Simulation summary

| crystal | symmetry | case | method | remark | surface energy [J m-2] | lab value |
|---|---|---|---|---|---|---|
| β-mercury sulfide(110) slab | - | film thickness 10.4 Å | PET-MAD-S 1.6 (machine-learned potential) | - | 0.25 | - |
| lutetium nickel borocarbide(100) slab | No. 139 | film thickness 3.4 Å | DFT (PBE) | doubtful: it includes the strain energy of another functional's geometry | 2.19 | - |
| GaAl2As3 | Imm2 | (010) surface, 12.1 Å film | DFT (PBE) | doubtful: it includes the strain energy of another functional's geometry | 0.73 | - |
| W3Mo(010) slab | No. 71 | film thickness 8.9 Å | SevenNet-l3i5 (machine-learned potential) | - | 2.95 | - |
| W3Re(010) slab | No. 71 | film thickness 6.6 Å | DFT (LDA) | doubtful: it includes the strain energy of another functional's geometry | 3.56 | - |
| Si3C(11-20) slab | No. 160 | film thickness 4.9 Å | PET-MAD-S 1.6 (machine-learned potential) | - | 1.21 | - |
| Mg2AsI(11-20) slab | No. 160 | film thickness 6.6 Å | DFT (PBE) | doubtful: the cell's symmetry or starting geometry may have kept it from a lower structure | 0.32 | - |
| Ti2AlN | P63/mmc | (11-20) surface, 7.4 Å film | DFT (PBE) | doubtful: it includes the strain energy of another functional's geometry | 2.37 | - |
| GaAlO3(11-20) slab | No. 161 | film thickness 7.3 Å | RPBE | doubtful: it includes the strain energy of another functional's geometry | 1.46 | - |
| rutile germanium dioxide(001) slab | - | film thickness 4.3 Å | revTPSS | doubtful: it includes the strain energy of another functional's geometry | 2.35 | - |
| WC-type NbN | P-6m2 | (11-20) surface, 8.9 Å film | WC | doubtful: it includes the strain energy of another functional's geometry | 3.16 | - |
| TiNbAlC(11-20) slab | No. 186 | film thickness 6.2 Å | DFT (r2SCAN) | doubtful: it includes the strain energy of another functional's geometry | 2.64 | - |
| zinc-blende boron phosphide(110) slab | No. 216 | film thickness 6.4 Å | r2SCAN+D3(BJ) | doubtful: it includes the strain energy of another functional's geometry | 2.33 | - |
| CoNiB2(010) slab | No. 38 | film thickness 8.6 Å | PET-OMat-S (machine-learned potential) | - | 2.72 | - |
| titanium dioxide(B) | No. 12 | (110)-oriented surface, film thickness 10.6 Å | PBEsol+U | doubtful: it includes the strain energy of another functional's geometry | 0.78 | TiO2 (rutile, P42/mnm): mean surface energy = 2.2 J/m² (calorimetry) |
| LiNiOS(11-20) slab | No. 160 | film thickness 4.6 Å | PET-OMat-S (machine-learned potential) | - | 0.86 | - |
| TaW2Mo2(100) slab | No. 12 | film thickness 19.4 Å | EAM (force field) | - | 2.92 | - |
| BaSrSi4(100) slab | No. 119 | film thickness 6.7 Å | DFT (PBEsol) | - | 0.88 | - |
| L12 Fe3Pd(111) slab | No. 221 | film thickness 4.3 Å | MEAM (force field) | - | 1.97 | - |
| Cd3Se2Te(110) slab | No. 36 | film thickness 13.0 Å | PET-OMAD-S (machine-learned potential) | - | 0.26 | - |
| FeB-type TiSi | Pnma | (100) surface, 9.7 Å film | DFT (PBE) | doubtful: it includes the strain energy of another functional's geometry | 2.38 | - |
| MnP-type platinum silicide(100) slab | - | film thickness 16.8 Å | DFT (PBEsol) | - | 1.74 | - |
| YPbPS(110) slab | No. 123 | film thickness 8.6 Å | PET-OMAD-S (machine-learned potential) | - | 0.51 | - |
| W2MoSi6(010) slab | No. 71 | film thickness 7.9 Å | PET-OMAD-S (machine-learned potential) | - | 2.46 | - |
| 4H-zinc sulfide(10-10) slab | - | film thickness 6.7 Å | PBEsol+D3 | doubtful: it includes the strain energy of another functional's geometry | 0.84 | - |
| hcp Zn | P63/mmc | (0001) surface, 9.8 Å film | PET-OMat-S (machine-learned potential) | - | 0.39 | surface energy = 0.575 J/m² (hcp, single crystal, (0001) face, cleavage) |
| KSb | P21/c | (010) surface, 10.6 Å film | DFT (PBE) | - | 0.32 | - |
| PtSeTe(11-20) slab | No. 156 | film thickness 5.9 Å | DFT (PBE) | doubtful: it includes the strain energy of another functional's geometry | 0.74 | - |
| InScNBi(11-20) slab | No. 156 | film thickness 5.3 Å | DFT (PBE) | doubtful: the cells may differ in a second way, such as a distortion that only some of them made, so their differences needn't come from the stated change | -0.14 | - |
| LiBiSeTe(100) slab | No. 31 | film thickness 4.5 Å | SCAN | doubtful: it includes the strain energy of another functional's geometry | 0.17 | - |
| CrB-type YGe(010) slab | - | film thickness 5.4 Å | PW91 | doubtful: it includes the strain energy of another functional's geometry | 0.98 | - |
| 4H hexagonal silver(0001) slab | - | film thickness 11.8 Å | EAM (force field) | - | 0.62 | Ag (Fm-3m): mean surface energy = 1.14 J/m² (crystal-vapour) |